Ti$_5$S$_2$Se$_6$Te$_2$ [P3m1], biaxial ε$_∥$ = +1%, (0001) plane
functional: vdW-DF3-opt2
density of states within about 0.4 eV of the Fermi level: 0.461 states/eV per atom
energy relative to the unstrained cell: 1.711 meV/atom
mean in-plane stress, positive in tension: 1.214 GPa